Calculations on perovskite DyNiO3 (space group Pnma) with r2SCAN+U yield a ΔEf of -2.5 eV/atom.
Calculations on Li2PbNpBr8 (space group P-1) with r2SCAN+rVV10 yield a volume of 31 Å³ per atom.
Calculations on Sr2CuAu4Ge3 (space group P-4m2) with DFT (r2SCAN) yield an average Bader volume per Sr atom of 18.7 Å^3, an average Bader volume per Cu atom of 15.2 Å^3, an average Bader volume per Au atom of 25.2 Å^3 and an average Bader volume per Ge atom of 18.9 Å^3.
Calculations on Cs2Zr(AsO4)2 (space group P-3) with DFT (r2SCAN) yield an EFG tensor eigenvalue Vzz for Cs of -2.72 ×10²¹ V/m², a cesium electric field gradient (EFG) asymmetry parameter of 0.00, a Cs quadrupolar coupling magnitude of 0.225 MHz, a highest zero-field quadrupole resonance frequency of the Cs nuclei of 0.048 MHz, an EFG tensor eigenvalue Vzz for Zr of 1.86 ×10²¹ V/m² and a zirconium electric field gradient (EFG) asymmetry parameter of 0.00.
With r2SCAN+U, we obtain for Cs2NiF6 (caesium hexafluoronickelate(IV)) (space group Fm-3m) a modulus of rigidity (G) of 7.6 GPa, a tensile modulus of 20.1 GPa, a Poisson ratio of 0.33, a ρ of 4.14 g/cm^3, a B of 19.6 GPa and a universal elastic anisotropy index of 0.00.
With r2SCAN+rVV10, we obtain for C12H13ClN2OS (space group P-1) a ΔEf of -0.1 eV/atom.
With r2SCAN+rVV10, we obtain for VOF3 (vanadyl trifluoride) (space group Pc) a single-crystal elastic constant C46 of -3.7 GPa.
Calculations on Hf4Zr5 (space group I4/mmm) with DFT (r2SCAN) yield a plasma energy of 4.98 eV, an RMS Fermi velocity of 3.99 ×10⁵ m/s, a figure of merit ρ0λ of 8.58 ×10⁻¹⁶ Ω m², a lowest free-carrier plasma energy of 4.95 eV, a maximum plasma frequency of 5.04 eV and a best-axis ρλ of 8.20 ×10⁻¹⁶ Ω m².